Calculated properties

Crystal  Symmetry  Case  experimental value  Functional  Remark  Result
magnesium phosphide (Mg<sub>3</sub>P<sub>2</sub>)  P-3m1  -0.5% (0001) biaxial strain  unstrained Mg3P2 (Ia-3): band gap 1.6 eV (approximate value)  DFT-PBE  -  calculated energy gap 1.35 eV
4H diamond (carbon)  P6<sub>3</sub>/mmc  -  C (diamond, Fd-3m): Poisson's ratio 0.07 (CVD), Vickers hardness 7000 kgf/mm², longitudinal speed of sound 18.2 km/s (298 K), transverse speed of sound 12.8 km/s  DFT-PBEsol  -  elastic stiffness c33 1279 GPa; elastic stiffness c44 479.4 GPa; VRH Poisson's ratio 0.078; H<sub>V</sub> (empirical estimate) 80.04 GPa; polycrystalline longitudinal elastic wave velocity v<sub>l</sub> 18.08 km/s; transverse elastic wave velocity in the polycrystal 12.23 km/s
BaSb<sub>2</sub>  P2<sub>1</sub>/m  -  -  PBE+D3(BJ)  doubtful  D(E) averaged from about 0.2 eV below to about 0.2 eV above E<sub>F</sub> 0.134 states/eV per atom
WSSe  P3m1  +1.6% (0001) biaxial strain  -  PBE+D3(BJ)  -  volume 19.0 A^3/atom
monoclinic KLiH₂O₂  Pm, #6  -2% biaxial strain in the (100) plane  -  HSE06@PBE  -  calculated energy gap 4.79 eV
AlBSF<sub>4</sub>  F-43m  -  -  SevenNet-0 (machine-learned potential)  -  formation enthalpy -1.74 eV per atom
AlPS4  I222  -  -  r²SCAN+D3(BJ)  -  a 5.615 Å; lattice parameter b 5.633 Å; lattice constant c 9.178 Å; crystal density 2.130 g cm⁻³; mean NN distance 2.083 Å
GePb<sub>4</sub>C<sub>5</sub>  R3m  -  -  PET-OMAD-S (machine-learned potential)  without LO-TO splitting  highest optical phonon frequency at Γ 1428 cm-1
Y<sub>2</sub>AlSi<sub>2</sub>  Immm  -0.75% (001) biaxial strain  -  PET-OMat-S (machine-learned potential)  -  elastic strain energy 1.359 meV/atom; mean in-plane stress (negative in compression) -1.407 GPa
ZrMoO<sub>5</sub>  I4mm  -  -  DFT-PBEsol  doubtful  electron effective mass m* 0.42 m₀
Sn<sub>3</sub>S<sub>4</sub>Se<sub>2</sub>  -  two-dimensional (2D) nanosheet  -  DFT-PBE  -  electron affinity 5.12 eV
Cs<sub>2</sub>Ge<sub>2</sub>Br<sub>3</sub>I<sub>3</sub>  Pmmm  -  -  DFT-PBE  -  formation enthalpy -1.07 eV per atom
ordered CdSe<sub>0.8</sub>Te<sub>0.2</sub>  C2/m  -  -  PET-OMat-S (machine-learned potential)  -  formation enthalpy -0.44 eV per atom
ordered Mg<sub>0.5</sub>Zn<sub>0.5</sub>O  R-3m  +1% (0001) biaxial strain  Mg0.5Zn0.5O (alloy): band gap 4.5 eV (film)  HSE06@PBE  -  calculated energy gap 4.08 eV
LiBaScTeO<sub>6</sub>  F-43m  -  -  DFT-PBE  -  volume 12.4 A^3/atom
Na2La2Si3O10  I4/mmm  -2.4% biaxial strain in the (001) plane  -  DFT-PBEsol  -  volume 10.4 A^3/atom
As<sub>3</sub>Fe<sub>2</sub>AlO<sub>9</sub>  Cmmm  -  -  PET-OMat-S (machine-learned potential)  doubtful: it relaxed to a cell whose proportions differ from the given one's by over 8%; without LO-TO splitting  highest optical phonon frequency at Γ 895 cm-1
B<sub>3</sub>P<sub>2</sub>As  Imm2  -  -  GFN1-xTB (tight binding)  -  polycrystalline longitudinal elastic wave velocity v<sub>l</sub> 9.398 km/s; transverse elastic wave velocity in the polycrystal 5.910 km/s; θ<sub>D</sub> from the mean sound velocity 838.4 K
Ti3C2Si  P63/mmc  +2.4% biaxial strain in the (0001) plane, other dimensions held  unstrained Ti3C2Si (P63/mmc): band gap 0 eV (a metal, no gap)  DFT (LDA)  -  calculated energy gap 0.00 eV
Sr5Zr3Si8  C2  -  -  SevenNet-0 (machine-learned potential)  -  volume 23.9 A^3/atom
InBNP  P3m1  -  -  PBE+D3  -  volume 16.8 A^3/atom
GaIn<sub>2</sub>AsSb<sub>2</sub>  Imm2  -  -  DFT-PBEsol  -  formation enthalpy -0.10 eV per atom
copper(II) oxide (CuO)  P4<sub>2</sub>/mmc  under 2 GPa  CuO (tenorite, C2/c) at ambient pressure: density 6.509 g/cm³ (299 K, X-ray density)  DFT-PBE  -  a 2.928 Å; lattice constant c 5.156 Å; crystal density 5.978 g cm⁻³; mean NN distance 1.950 Å; minimum distance from Cu to its nearest neighbors 1.950 Å; longest Cu–X distance (X = first-shell neighbor) 1.950 Å
Li<sub>3</sub>Ga  Fm-3m  under uniaxial strain of -1% in the [111] direction  -  rev-vdW-DF2  -  D(E) averaged from about 0.2 eV below to about 0.2 eV above E<sub>F</sub> 0.399 states/eV per atom; average electron speed at the Fermi level 8.067 10⁵ m/s